Computed values

Compound & Space group & Theory & Result \\
\hline
AlAu4Ba2Ge3 & P-4m2 & DFT-r2SCAN & elastic stiffness C11 124 GPa; elastic stiffness C12 36.3 GPa; elastic stiffness C13 58.5 GPa; elastic stiffness C33 103 GPa; elastic stiffness C44 43.0 GPa; elastic stiffness C66 23.7 GPa \\
PdIr4B4 & P-1 & DFT-r2SCAN & elastic stiffness C11 327 GPa; elastic stiffness C12 184 GPa; elastic stiffness C13 233 GPa; elastic stiffness C22 344 GPa; elastic stiffness C23 134 GPa; elastic stiffness C33 314 GPa \\
ScCuSe2 & C2/m & DFT-r2SCAN & elastic stiffness C11 115 GPa; elastic stiffness C12 50.6 GPa; elastic stiffness C13 34.2 GPa; elastic stiffness C22 129 GPa; elastic stiffness C23 26.9 GPa; elastic stiffness C33 96.4 GPa \\
SmOs2Si2 & I4/mmm & DFT-r2SCAN & elastic stiffness C11 298 GPa; elastic stiffness C12 102 GPa; elastic stiffness C13 115 GPa; elastic stiffness C33 243 GPa; elastic stiffness C44 95.0 GPa; elastic stiffness C66 120 GPa \\
GaRhLa & Pnma & DFT-r2SCAN & elastic stiffness C44 39.6 GPa; elastic stiffness C55 25.3 GPa; elastic stiffness C66 39.7 GPa \\
In4HgP4S & R3m & r2SCAN+rVV10 & elastic stiffness C11 114 GPa; elastic stiffness C12 46.9 GPa; elastic stiffness C13 42.1 GPa; elastic stiffness C33 127 GPa; elastic stiffness C44 25.7 GPa; elastic stiffness C14 -10.6 GPa \\
GaZnBa4 & P4/mmm & r2SCAN+rVV10 & elastic stiffness C11 36.2 GPa; elastic stiffness C12 11.2 GPa; elastic stiffness C13 7.9 GPa; elastic stiffness C33 22.9 GPa; elastic stiffness C44 7.5 GPa; elastic stiffness C66 15.4 GPa \\
ordered YAs0.75P0.25 & Cmmm & DFT-r2SCAN & elastic stiffness C11 158 GPa; elastic stiffness C12 28.3 GPa; elastic stiffness C13 63.9 GPa; elastic stiffness C22 194 GPa; elastic stiffness C23 28.5 GPa; elastic stiffness C33 157 GPa \\